{"compound": "Cu (copper)", "space_group": "Fm-3m, no. 225", "system": "C_i diffusion, at the highest saddle for diffusion in three dimensions, C next to 6 Cu", "method": "r2SCAN meta-GGA", "partial charge on carbon from Bader analysis [e]": -0.86, "C Bader volume [Å3]": 8.6}
{"compound": "amorphous SiO2 with 2.1 OSiMe3 and 2.1 OH per nm²", "system": "surface C atom (bonded to 3 H, and to C of the adsorbate; 0.4 Å above the adsorbate-free surface's top heavy atom) beside reacted HCOOH (turned into C2H5O2 (with CH3 from the slab, on Si)), coverage 0.69 per nm²", "method": "r2SCAN on r2SCAN+rVV10 geometries", "remark": "one small patch, and a learned potential made the glass; the surface is metastable, as it has a lower form; other products may be lower", "ground-state q_Bader(C) [e]": -0.01, "Bader charge of C with the core hole (hole charge included) [e]": -1.11}
{"compound": "Ru(0001) surface with a monolayer of hydrogen adsorbed at fcc hollow sites", "system": "C atom (in C3H7O; bonded to 3 H and C; one of 2 alike) of reacted acetone (turned into C3H7O (with H from the slab, on Ru)), coverage 0.99 per nm²", "method": "r2SCAN on r2SCAN+rVV10 geometries", "remark": "other products may be lower", "ground-state q_Bader(C) [e]": -0.04}
{"compound": "bare (110) face of RuAl", "system": "C atom (bonded to H and 2 C, and to Ru of the surface; one of 4 alike) of intact adsorbed benzotriazole, coverage 1.00 per nm²", "method": "r2SCAN on r2SCAN+rVV10 geometries", "ground-state q_Bader(C) [e]": -0.13, "Bader charge of C with the core hole (hole charge included) [e]": -1.19, "increase in the adsorbate's Bader electron population with the core hole (an overestimate of the charge transfer)": 0.82, "full span of initial-state C 1s XPS shifts within the set of like atoms (highest − lowest) [eV]": 0.24}
{"compound": "hydroxylated α-Al2O3(0001) slab carrying 15.3 bridging OH groups per square nanometer of surface", "system": "C atom (in C13H17HfO; bonded to 3 H and C; C-C 1.50 Å) of the adsorbed product of the step O-H* + Hf(MeCp)2Me(OMe) → O-Hf(MeCp)2(OMe)* + CH4, coverage 0.73 per nm²", "method": "r2SCAN on r2SCAN+rVV10 geometries", "remark": "the product may have lower forms", "ground-state q_Bader(C) [e]": 0.02, "Bader charge of C with the core hole (hole charge included) [e]": -1.13, "increase in the adsorbate's Bader electron population with the core hole (an overestimate of the charge transfer)": 0.10}
{"compound": "Ir(111), with a quarter layer of O in fcc hollows (2×2)", "system": "C atom (bonded to H and 2 C, and to Ir of the surface; C-C 1.42 to 1.51 Å, C-surface Ir 2.17 Å; one of 3 alike) of intact adsorbed benzene, coverage 0.98 per nm²", "method": "r2SCAN on r2SCAN+rVV10 geometries", "remark": "a bond of the surface opens", "ground-state q_Bader(C) [e]": -0.08, "Bader charge of C with the core hole (hole charge included) [e]": -1.15, "increase in the adsorbate's Bader electron population with the core hole (an overestimate of the charge transfer)": 0.85, "full span of initial-state C 1s XPS shifts within the set of like atoms (highest − lowest) [eV]": 0.05}
{"compound": "bare (100) face of TiN", "system": "C atom (bonded to H, 2 C and Zr; one of 5 alike) of intact adsorbed ZrCp(NMe2)3, coverage 0.86 per nm²", "method": "r2SCAN on r2SCAN+rVV10 geometries", "ground-state q_Bader(C) [e]": -0.17, "full span of initial-state C 1s XPS shifts within the set of like atoms (highest − lowest) [eV]": 0.05}
{"compound": "H-terminated Si(100)-(2×1) (one H per dimer atom)", "system": "C atom (in C13H17HfO; bonded to 3 H and O) of the adsorbed product of the step Si-H* + Hf(MeCp)2Me(OMe) → Si-Hf(MeCp)2(OMe)* + CH4, coverage 0.85 per nm²", "method": "r2SCAN on r2SCAN+rVV10 geometries", "remark": "the product may have lower forms", "ground-state q_Bader(C) [e]": 0.61, "Bader charge of C with the core hole (hole charge included) [e]": -0.52, "increase in the adsorbate's Bader electron population with the core hole (an overestimate of the charge transfer)": 0.16}
{"compound": "amorphous Si3N4 with NH2 and NH surface densities of 4.3 and 4.3 nm⁻², respectively", "system": "C atom (in CO; bonded to O, and to N and Si of the surface) of reacted CO (inserted into a surface Si-N bond), coverage 0.86 per nm²", "method": "r2SCAN on r2SCAN+rVV10 geometries", "remark": "one small patch, and a learned potential made the glass; the surface is metastable, as it has a lower form; other products may be lower", "ground-state q_Bader(C) [e]": 0.84}
{"compound": "Mo(110), with half a layer of O in threefold hollows (2×1)", "system": "C atom (in C6H16NSi; bonded to H, N and 2 C; one of 2 alike) of reacted SiH3(NiPr2) (split into C6H16NSi (on O) and H (on Mo)), coverage 0.89 per nm²", "method": "r2SCAN on r2SCAN+rVV10 geometries", "remark": "other products may be lower", "ground-state q_Bader(C) [e]": 0.41}
{"compound": "fluorinated (-111) facet of m-HfO2 (θ_F = 18.3 nm⁻²)", "system": "C atom (bonded to 3 H and C) of intact adsorbed EtOH, coverage 0.76 per nm²", "method": "r2SCAN on r2SCAN+rVV10 geometries", "remark": "the surface is metastable, as it has a lower form; a bond of the surface opens", "ground-state q_Bader(C) [e]": 0.01, "Bader charge of C with the core hole (hole charge included) [e]": -1.13, "increase in the adsorbate's Bader electron population with the core hole (an overestimate of the charge transfer)": 0.08}
{"compound": "clean (-111)-oriented monoclinic ZrO2 surface", "system": "C atom (bonded to H and 2 C) of intact adsorbed acetylacetone (enol), coverage 0.75 per nm²", "method": "r2SCAN on r2SCAN+rVV10 geometries", "remark": "at best metastable, as a reacted form is lower", "ground-state q_Bader(C) [e]": 0.06, "Bader charge of C with the core hole (hole charge included) [e]": -1.20, "increase in the adsorbate's Bader electron population with the core hole (an overestimate of the charge transfer)": 0.23}
{"compound": "adsorbate-free (111) surface of CoSi2 with Si/Co/Si as its top three atomic layers", "system": "C atom (bonded to 2 H, N and C; one of 4 alike) of intact adsorbed Hf(NEtMe)4, coverage 0.91 per nm²", "method": "r2SCAN on r2SCAN+rVV10 geometries", "ground-state q_Bader(C) [e]": 0.45, "full span of initial-state C 1s XPS shifts within the set of like atoms (highest − lowest) [eV]": 0.11}
{"compound": "adsorbate-free W(110)", "system": "C atom (in C5O5W; bonded to O and W; one of 3 alike) of reacted W(CO)6 (split into C5O5W (on W) and CO (on W)), coverage 0.88 per nm²", "method": "r2SCAN on r2SCAN+rVV10 geometries", "remark": "other products may be lower", "ground-state q_Bader(C) [e]": 0.90, "Bader charge of C with the core hole (hole charge included) [e]": 0.27, "increase in the adsorbate's Bader electron population with the core hole (an overestimate of the charge transfer)": 0.94, "full span of initial-state C 1s XPS shifts within the set of like atoms (highest − lowest) [eV]": 0.11}
{"compound": "bare Ge(100), with buckled dimers (p(2×2))", "system": "C atom (in C5MoO5; bonded to O and Mo; one of 5 alike) of reacted Mo(CO)6 (split into C5MoO5 (on Ge) and CO (on Ge)), coverage 0.78 per nm²", "method": "r2SCAN on r2SCAN+rVV10 geometries", "remark": "other products may be lower; less sure, as electrons probably drifted into a level that the hole pulls down", "Bader charge of C with the core hole (hole charge included) [e]": 0.25, "increase in the adsorbate's Bader electron population with the core hole (an overestimate of the charge transfer)": 0.46}